1. LiPt₂Ga [I4/mmm, tetragonal]: r²SCAN density ρ 14.26 g/cm^3, energy relative to competing phases -101 meV per atom, E_coh 4.74 eV atom⁻¹, total density of states (TDOS) at EF 0.20 per eV per atom
2. ZnCN2 [I-4m2]: rev-vdW-DF2 density ρ 3.33 g/cm^3, energy relative to competing phases -81 meV per atom
3. NaAcS₂ [R3̄m, rhombohedral], no spin: r²SCAN density ρ 4.64 g/cm^3, E_coh 4.71 eV atom⁻¹
4. PrPt [Pnma, orthorhombic]: r²SCAN+rVV10 density ρ 11.50 g/cm^3, energy relative to competing phases -95 meV per atom, total density of states (TDOS) at EF 0.52 per eV per atom